Q: What does GGA-PBEsol give for a neutral iron vacancy (VFe) in orthorhombic FeAl6 (space group Cmcm) (in the aluminum-rich limit, using a cell of 28 atoms)?
A: The formation energy is 1.17 eV.

Q: What does GGA-PBE give for a (100)-oriented surface of tetragonal CaTa2O6 (space group P42/mnm) (film thickness 7.4 Å)?
A: The E_surf is 0.73 J m-2.

Task: estimate the GGA-PBEsol result for a neutral phosphorus vacancy (VP) in tetragonal In2PAs (space group P-4m2) (32-atom supercell, elemental reference states).
Answer: formation energy 2.55 eV

Q: What does HSE give for the (11-20) surface of Cd2ZnTe3 (space group P3m1) (9.0 Å film)?
A: The ionisation energy is 5.76 eV.

Task: estimate the GGA-PBEsol result for tetragonal Pb2ZrTiO6 (space group P4/mmm).
Answer: formation energy per atom -2.42 eV per atom

Task: estimate the r²SCAN+rVV10 result for a silicon atom occupying a carbon lattice site (SiC) (next to 3 Hf and 3 W) in trigonal Hf3WAl2C2 (space group P3m1) (on 1 of 8 sublattice sites) (remark: doubtful: it includes the strain energy of another functional's geometry).
Answer: ΔE_sub 2.72 eV

Task: estimate the PBE+D3(BJ) result for a tin atom occupying an indium lattice site (SnIn) (site 2 of 2) in trigonal InGa3Se4 (space group P3m1) (on 1 of 6 sublattice sites).
Answer: ΔE_sub 1.11 eV

Task: estimate the MACE-MPA-0 (machine-learned potential) result for a (100)-oriented surface of tetragonal Sr2HfSnO6 (space group I4/m) (film thickness 11.4 Å).
Answer: E_surf 1.17 J m-2

Q: What does r²SCAN give for monoclinic Hf2ZrS3Se3 (space group Cm)?
A: The hole effective mass (harmonic mean over directions) is 0.293 m_0.

Q: What does GGA-PBE give for monoclinic HfZrN2 (space group C2/m)?
A: The electronic DOS in a window of about ±0.2 eV centered on the Fermi energy is 0.262 states/eV per atom, the Hill shear modulus is 152.7 GPa, the VRH Young's modulus is 381.2 GPa, the ν (Hill average) is 0.248, the vL (polycrystal) is 6.639 km/s and the aggregate shear-wave velocity VS is 3.843 km/s.

Task: estimate the AM05 result for a neutral hafnium-on-zirconium antisite (HfZr) (4-fold site) in tetragonal HfZr2TiO8 (space group I-4) (24-atom supercell, elemental reference states) (remark: doubtful: it includes the strain energy of another functional's geometry).
Answer: formation energy -0.21 eV

Task: estimate the WC result for a (100) film of Nb2Mo3 (about 13 Å thick ({211} on the underlying cubic axes), with Re for the outermost Mo).
Answer: electronic DOS in a window of about ±0.2 eV centered on the Fermi energy 0.732 states/eV per atom

Task: estimate the GGA-PBEsol result for HfZrSi2 (space group Pmc21).
Answer: unit cell dimension a 3.766 Å, lattice parameter b 5.240 Å, unit-cell edge length c 6.888 Å, ρ_calc 7.963 g/cc, average distance from each atom to its closest neighbor 2.578 Å and smallest interatomic separation 2.454 Å

Task: estimate the GGA-PBE result for trigonal TiNb3Mo2C3 (space group P3m1).
Answer: electronic DOS in a window of about ±0.4 eV centered on the Fermi energy 0.537 states/eV per atom

Task: estimate the r²SCAN+D3(BJ) result for trigonal TaMoSSe3 (space group P3m1) (remark: doubtful).
Answer: electronic DOS in a window of about ±0.4 eV centered on the Fermi energy 0.355 states/eV per atom

Q: What does PBE+D3(BJ) give for Sb2STe2 (space group R3m)?
A: The hole effective mass (harmonic mean over directions) is 0.179 m_0.

Task: estimate the PBE+D3(BJ) result for alpha-SnO (space group P4/nmm).
Answer: electronic DOS in a window of about ±0.2 eV centered on the Fermi energy 0.033 states/eV per atom

Task: estimate the rSCAN result for trigonal GeSi2 (space group P-3m1) (+1% biaxial strain in the (0001) plane ({111} of the parent cubic lattice)).
Answer: calculated widest gap in the density of states around EF 0.755 eV and calculated highest occupied to lowest unoccupied eigenvalue gap 0.755 eV

Task: estimate the GGA-PBE result for a cadmium atom occupying an indium lattice site (CdIn) (site 2 of 5) in triclinic In5Al3P4As4 (space group P1) (on 1 of 10 sublattice sites).
Answer: calculated widest gap in the density of states around EF 0.739 eV and calculated highest occupied to lowest unoccupied eigenvalue gap 0.000 eV

Task: estimate the PBE+D3(BJ) result for a neutral selenium vacancy (VSe) (site 1 of 3) in monoclinic Sn4S5Se3 (space group Pm) (24-atom supercell, elemental reference states).
Answer: formation energy 1.39 eV

Q: What does GGA-PBEsol give for a two-dimensional crystal of MoTe2?
A: The ionisation energy is 4.95 eV.

Q: What does GGA-PBE give for the (110) surface of Fe2CoPd (space group P4/mmm) (5.7 Å film) (remark: doubtful)?
A: The spin polarisation near the Fermi level is -59.89 %.

Task: estimate the DFT-LDA result for a silicon atom occupying a carbon lattice site (SiC) (site 2 of 2) in trigonal TiMoCN (space group P3m1) (on 1 of 8 sublattice sites) (remark: doubtful: it includes the strain energy of another functional's geometry).
Answer: ΔE_sub 2.25 eV

Task: estimate the GGA-PBEsol result for a (010)-oriented surface of orthorhombic InAlN2 (space group Pmc21) (film thickness 17.3 Å).
Answer: E_surf 1.63 J m-2